DFT results

NbAsP (P2/m) (1 + 1 superlattice) was studied in r2SCAN, where its formation energy equals -0.67 eV/atom. Within MS-PBEl, TaNi2Pd (Pmmn) (remark: doubtful: it includes the strain energy of another functional's geometry) is found to have a formation energy of -0.35 eV/atom. Nb3Ta2Mo2 (R-3m, no. 166) was studied in PBEsol, where its formation energy equals -0.10 eV/atom. VW2Si3C6 (P3m1, no. 156) was studied in SCAN (remark: doubtful: it includes the strain energy of another functional's geometry), where its formation energy equals 0.18 eV/atom. Within r2SCAN, Ta2Nb2FePt (Cmme, no. 67) (1 + 1 superlattice) is found to have a formation energy of -0.21 eV/atom. NaSrSb (F-43m) was studied in r2SCAN+D3(BJ), where its formation energy equals -0.98 eV/atom. Within HSE06, Mg4NiPdAl2 (P-6m2) (3 + 3 superlattice) is found to have a formation energy of -0.42 eV/atom. Within HSE06, FrCsPtH2 (I4mm, no. 107) (1 + 1 superlattice) is found to have a formation energy of -0.33 eV/atom. AlGaB2N3Sb (R3m, no. 160) (2 + 2 superlattice) was studied in rev-vdW-DF2, where its formation energy equals -0.47 eV/atom. Mn2FePb3 (Cmmm) was studied in r2SCAN (remark: doubtful: it includes the strain energy of another functional's geometry), where its formation energy equals 0.24 eV/atom. Ti2ZnN (R-3m) was studied in PET-OMAD-S (machine-learned potential), where its formation energy equals -1.18 eV/atom. Within PET-OMat-S (machine-learned potential), TiCoPdIn (P4/nmm, no. 129) is found to have a formation energy of -0.42 eV/atom. Hf2Ti2PdCu (Cmmm, no. 65) (1 + 1 superlattice) was studied in r2SCAN, where its formation energy equals -0.29 eV/atom. InBiSe2 (R-3m) was studied in PBEsol, where its formation energy equals -0.38 eV/atom. BaPdAgSb2 (P4/nmm) was studied in r2SCAN, where its formation energy equals -0.77 eV/atom. MgYCuP2 (P3m1, no. 156) was studied in vdW-DF2, where its formation energy equals -0.96 eV/atom. rock-salt vanadium monocarbide was studied in RPA@r2SCAN, where its formation energy equals -0.47 eV/atom. Measurements on it find a formation enthalpy of -102.6 kJ/mol (NaCl type). Li2Se2AsPS2 (Pm) (2 + 2 superlattice) was studied in LDA, where its formation energy equals -0.66 eV/atom. Ti10VCr (P-62m, no. 189) (1 + 1 superlattice) was studied in LDA (remark: doubtful: it includes the strain energy of another functional's geometry), where its formation energy equals 0.18 eV/atom. Cu5Sn (R32, no. 155) was studied in LDA (remark: doubtful: it includes the strain energy of another functional's geometry), where its formation energy equals 0.03 eV/atom. Within AM05, LaCuZn2Ge (Imm2) (remark: doubtful: it includes the strain energy of another functional's geometry) is found to have a formation energy of -0.39 eV/atom. Within r2SCAN, PdCuTe2Se2 (P2, no. 3) (4 + 4 superlattice) is found to have a formation energy of -0.18 eV/atom. RbKH2S2O6 (P-1, no. 2) (2 + 2 superlattice) was studied in PBEsol, where its formation energy equals -1.49 eV/atom. Within PBEsol, NaLiTi2S4 (P2_1/m, no. 11) (2 + 2 superlattice) is found to have a formation energy of -1.46 eV/atom. Within HSE06, ordered PbSe0.5S0.5 (P-3m1, no. 164) (3 + 3 superlattice) is found to have a formation energy of -0.58 eV/atom. BaSrNi2S6 (P-6m2, no. 187) (1 + 1 superlattice) was studied in PBEsol, where its formation energy equals -0.96 eV/atom. Re2AlGaSi2 (P4mm) (1 + 1 superlattice) was studied in PET-OMAD-S (machine-learned potential), where its formation energy equals -0.45 eV/atom. Within PBEsol, ZrPdPtSiGe (C222, no. 21) (2 + 2 superlattice) is found to have a formation energy of -0.75 eV/atom. Within rSCAN, Sc3InSe3S3 (R3, no. 146) (1 + 1 superlattice) (remark: doubtful: it includes the strain energy of another functional's geometry) is found to have a formation energy of -1.70 eV/atom. SrAgBiS3 (P2_1/m, no. 11) was studied in PBEsol, where its formation energy equals -0.90 eV/atom. Within r2SCAN, Y2Ag2SiGe (P-3m1, no. 164) (2 + 2 superlattice) is found to have a formation energy of -0.63 eV/atom. LuScMn2Ru2Ge4 (C222, no. 21) was studied in MACE-MPA-0 (machine-learned potential), where its formation energy equals -0.53 eV/atom.